{"compound": "reaction Hf(N(CH3)2)3* → Hf(N(CH3)2)2* + N(CH3)2* on Si-terminated HfSi(210) (axes b < c < a)", "method": "rev-vdW-DF2", "remark": "the saddle has no imaginary mode on a rigid slab", "transition-state Hf–N bond length for the bond being broken [Å]": 3.79, "net adsorbate charge at the transition state from Bader analysis [e]": -0.14, "zero-point energy contribution to the forward activation barrier [eV]": -0.05}